Simulation summary

| Crystal | Space group | Case | experimental value | Method | Remark | Result |
|---|---|---|---|---|---|---|
| NaBiTe2 | P3m1 | - | - | GGA-PBE | - | E_f -0.41 eV/atom |
| Al3V3N8 | Pm | - | - | GGA-PBEsol | - | distance from vanadium to the closest atom in its first coordination shell 1.714 Å; longest V bond length in the first coordination shell 2.121 Å |
| HfSnS4 | Cmmm | - | - | GGA-PBEsol | - | E_f -0.89 eV/atom |
| Ga3Al2As5 | I-4m2 | - | - | GGA-PBE | - | hole eff. mass (directional harmonic avg.) 0.118 mₑ |
| Ho2NiAs2 | P6_3/mmc | - | - | GGA-PBE | - | unit cell dimension a 4.087 Å; unit-cell parameter c 14.16 Å |
| Hf2Zr2S3Se5 | P3m1 | (0001) plane strained biaxially by +2% | - | MACE-MPA-0+D3(BJ) (machine-learned potential) | - | E(ε) − E(0) 7.849 meV/atom; mean in-plane normal stress in the tension-positive convention 2.594 GPa |
| W4Se5Te3 | P3m1 | [1-100] axis strained by -2.25%, remaining dimensions unchanged | - | PBE+D3(BJ) | doubtful: the gap is so narrow that the bands may be inverted | hole eff. mass (directional harmonic avg.) 1.317 mₑ |
| hexagonal Ag2O | - | -1% uniaxial strain parallel to [11-20] | - | r²SCAN | - | N(E_F) 0.629 states/eV per atom; mean magnitude of the group velocity on the Fermi surface 3.732 10⁵ m/s; E(ε) − E(0) 0.220 meV/atom; σ (uniaxial, tension positive) -0.495 GPa |
| Ga2PCl | R3m | - | - | rev-vdW-DF2 | - | electron band mass 0.22 mₑ |
| Ta3NbV4O20 | Pm | - | - | PBE+U | - | unit cell dimension a 7.069 Å; cell length b 5.622 Å; unit-cell parameter c 12.07 Å; conventional unit-cell parameter β 90.10 deg |
| Pt5AlP | P4/mmm | - | - | PET-OMAD-S (machine-learned potential) | - | E_f -0.64 eV/atom |
| NaLaPb2O6 | Amm2 | - | - | GGA-PBE | doubtful | DOS within ~0.2 eV of E_F 0.070 states/eV per atom |
| CrVO4 | I41md | +2.25% shear strain between [100] and [001] | unstrained CrVO4 (Cmcm): ordered moment 2.1 μB (for Cr, 4.2 K) | revTPSS | - | maximum atom-resolved spin moment 2.485 Bohr magnetons |
| Hg3PO4Br | P213 | - | - | GGA-PBE | - | average volume per atom 16.3 Å^3/atom |
| CdCl2 | - | 2D sheet | - | revPBE+D3(BJ) | - | EA 3.88 eV |
| ZrHfSiN | R3m | - | - | GGA-PBEsol | - | average volume per atom 15.0 Å^3/atom |